At the PBEsol ΔSCF on r2SCAN+rVV10 geometries level, a surface Ti atom (bonded to 5 O, and to Cl of the adsorbate; 1.5 Å below the adsorbate-free surface's top heavy atom) beside the adsorbed product of the step O-H* + TiCl4 → O-TiCl3* + HCl on hydroxylated anatase TiO2(001) surface (4.7 terminal OH/nm²) (adsorbed at an areal density of 0.78/nm²) (remark: its lab check passed, but had no case like this; the real surface's full reconstruction is left out; the product may have lower forms; less sure, as electrons probably drifted into a level that the hole pulls down; less sure for a transition metal in a compound) shows a binding energy offset of the titanium 2p3/2 photoemission peak from the substrate's own peak of 0.02 eV. At the r2SCAN ΔSCF on r2SCAN+rVV10 geometries level, a surface Ti atom (bonded to H and 5 N; level with the adsorbate-free surface's top heavy atom) beside the adsorbed product of the step H2O → OH* + H* (H2O dissociates at a bond to H) on bare TiN(100) (coverage 0.86 per nm²) (remark: its lab check passed, but had no case like this; the product may have lower forms) shows a binding energy offset of the titanium 2p3/2 photoemission peak from the substrate's own peak of 0.25 eV, an initial-state part of BE(Ti 2p3/2) − BE(substrate Ti 2p3/2) of 0.19 eV and a ΔBE_final(Ti 2p3/2) vs. substrate peak of 0.06 eV. According to r2SCAN ΔSCF on r2SCAN+rVV10 geometries, a Ti atom (bonded to 4 Br, and to 2 Si and 2 Ti of the surface) of intact adsorbed TiBr4 on pristine (001) facet of C54-type TiSi2 (adsorbed at an areal density of 0.64/nm²) (remark: not checked against measurements; the thin slab distorts; the surface is metastable, as it has a lower form; partly dissociated, with a bond stretched by over 18%; less sure for a transition metal in a compound) has a Ti 2p3/2 BE shift from Ti with 4 bonded Br neighbors in TiBr4 vapor (WF of the adsorbate-free surface added) of -6.05 eV, a Ti 2p3/2 binding-energy shift excluding final-state relaxation, with the pre-adsorption surface work function added (reference: Ti bonded to 4 Br in gas-phase TiBr4) of -2.93 eV and a final-state (FS) term of the Ti 2p3/2 CLS (ref. Ti bound to 4 Br in TiBr4 gas, adsorbate-free surface WF added) of -3.12 eV.